Simulation summary

V2BiGdO8 (#82) by r²SCAN => density 6.63 g/cm³, energy relative to competing phases 12 meV per atom, E_coh 5.87 eV per atom
Ir2FeNaO8 (#13) by HSE => ΔHf -0.9 eV per atom
LiCaBi (F-43m) by r2SCAN+rVV10 => density 4.57 g/cm³, energy relative to competing phases 124 meV per atom, E_coh 2.97 eV per atom
CoGeO3 (P-31c) by r2SCAN+U => density 5.96 g/cm³, energy relative to competing phases 39 meV per atom
SnLi (#166) by r²SCAN => net magnetic moment μ 0.0 μ_B/atom
Hf2MoGe2 (P4/mbm) by r²SCAN => V/N 17 A^3/atom
Ga7Y12 (#204) by r²SCAN => V/N 27 A^3/atom
Ta3Co8Be3 (Fm-3m) by r²SCAN => V/N 11 A^3/atom
cesium tetrafluoroberyllate (Cs2BeF4) (#62) by r²SCAN => ΔHf -3.3 eV per atom
NbMn5O12 (#12) by r²SCAN (remark: the magnetic order is undecided) => maximum atomic magnetic moment μ_max 2.65 Bohr magnetons, volume magnetization μ0M 0.00 T, absolute DOS spin polarization at EF 0.0 %, FM stabilisation energy against the most favourable competing order -23 meV per magnetic atom
zirconium nitride iodide (ZrNI) (#63) by r2SCAN+D3 => density 5.55 g/cm³, energy relative to competing phases 32 meV per atom [measured: ZrNI (FeOCl type, Pmmn): density = 5.31 g/cm³ (X-ray density, X-ray powder diffraction)]
AuRbC2 (#123) by DD-r2SCANH with spin-orbit coupling => calculated energy gap 3.5 eV
KHf2N3 (I4/mmm) by r²SCAN => V/N 15 A^3/atom
cerium hexaboride (CeB6) (#221) by r²SCAN => density 4.84 g/cm³, energy relative to competing phases -75 meV per atom, E_coh 6.46 eV per atom [measured: density = 4.8 g/cm³ (nominal MB6, borothermal reduction, pycnometry)]
RbFeBr3 (Amm2) by GGA-PBE => density 4.08 g/cm³, energy relative to competing phases 26 meV per atom, E_coh 2.96 eV per atom
CuK2P (#63) by HSE => calculated energy gap 1.9 eV
Be2NaF5 (#5) by r2SCAN+rVV10 => ΔHf -3.4 eV per atom
LiOH·2H2O (#1) by r2SCAN+rVV10 => ΔHf -1.3 eV per atom
Sc3B5C (#189), compare: elements by GGA-PBE => volume per atom (PBE) 9.66 A^3/atom, GGA-PBE formation energy E_form -0.793 eV per atom
silicon (Si) (#178), gap: HSE06, wavelength: 589, thickness: 500 by r2SCAN with independent particles and HSE06's gap, at 589 nm => real part of the refractive index at 589 nm (provided the direct gap exceeds the photon energy) 3.54, Δn at 589 nm (for hν < direct Eg) 0.031
LaRhSn (P-62m) by GGA-PBE => ΔHf -0.9 eV per atom
MnFeNbO6 (R3) by r2SCAN+U => density 4.87 g/cm³, energy relative to competing phases 72 meV per atom
SrMnCuGe2 (I-4m2) by r²SCAN (remark: the magnetic order is undecided) => maximum atomic magnetic moment μ_max 3.77 Bohr magnetons, volume magnetization μ0M 0.00 T, absolute DOS spin polarization at EF 0.0 %, FM stabilisation energy against the most favourable competing order -2 meV per magnetic atom
gallium germanium telluride (GaGeTe) (#164) by r2SCAN+rVV10 => net magnetic moment μ 0.0 μ_B/atom